Computed values

With PET-OMAD-S (machine-learned potential), we obtain for MgPbHg2S4 (space group I-42m) a K0 of 52 GPa.

Calculations on AgTaSe3 (space group #63) with r²SCAN yield a density of states within about 0.2 eV of the Fermi energy of 0.041 states/eV per atom.